{"compound": "MgHgZnTe3", "space_group": "Cm", "method": "HSE06", "volume [Å³/atom]": 32.6}
{"compound": "Hf3S4SeTe", "space_group": "Cm", "method": "SOGGA", "theoretical gap between filled and empty levels [eV]": 0.047}
{"compound": "Ba4TeI4", "space_group": "C2/m", "system": "(010) face, 9.7 Å thick film", "method": "WC", "work function [eV]": 1.67}
{"compound": "Sc4Pd2AgIn", "space_group": "R-3m", "system": "neutral Sc vacancy (8-fold site), 32-atom cell", "method": "r2SCAN+SOC", "density of states within about 0.4 eV of the Fermi level [states/eV per atom]": 0.671}
{"compound": "BiInSb6Te12", "space_group": "P1", "system": "neutral Sb monovacancy (VSb) (site 1 of 6), 40-site supercell, all Δμ = 0 relative to the elemental phases", "method": "PET-OMAD-S+D3(BJ) (machine-learned potential)", "formation energy [eV]": 1.26}
{"compound": "CuIn", "space_group": "I4/m", "method": "HISS", "theoretical band gap [eV]": 0.00}
{"compound": "Ti2WNi", "space_group": "P4/mmm", "system": "(110) surface, 10.9 Å film", "method": "r2SCAN", "density of states within about 0.2 eV of the Fermi level [states/eV per atom]": 1.096}
{"compound": "Na2LiWO3F3", "space_group": "R3", "method": "LDA", "mean electron effective mass [m_e]": 2.93}
{"compound": "MnPdPt3Zn3", "space_group": "Pmmm", "method": "LDA", "remark": "doubtful: it includes the strain energy of another functional's geometry", "energy of mixing from MnPd4Zn3 and MnPt4Zn3 in the Pmmm structure [meV/atom]": -13.51}
{"compound": "Nb4N5", "space_group": "I4/m", "system": "B incorporated on the N sublattice (BN) (4-fold site), 1 out of 20", "method": "r2SCAN", "density of states within about 0.4 eV of the Fermi level [states/eV per atom]": 0.213}
{"compound": "ordered Sn0.25Ge0.75", "space_group": "R3m", "method": "PET-MAD-S 1.6 (machine-learned potential)", "volume [Å³/atom]": 26.1}
{"compound": "Ga2BAs3", "space_group": "I-4m2", "system": "(100) face, 7.5 Å thick film", "method": "HISS", "ionization energy [eV]": 5.24}
{"compound": "TaNiGe", "space_group": "Pnma", "method": "PBEsol", "formation energy [eV/atom]": -0.50}
{"compound": "PtCu2Al2", "space_group": "P3m1", "method": "MACE-MPA-0 (machine-learned potential)", "elastic constant C44 [GPa]": 45.24, "Poisson's ratio (Hill average)": 0.312, "longitudinal speed of sound in a polycrystal [km/s]": 4.846, "transverse speed of sound in a polycrystal [km/s]": 2.530, "elastic Debye temperature [K]": 341.1}
{"compound": "KCuH2", "space_group": "I-42d", "method": "LDA", "mean electron effective mass [m_e]": 0.39}
{"compound": "Ag7Al", "space_group": "P4/mmm", "method": "LDA (VWN)", "remark": "doubtful", "density of states within about 0.4 eV of the Fermi level [states/eV per atom]": 0.301}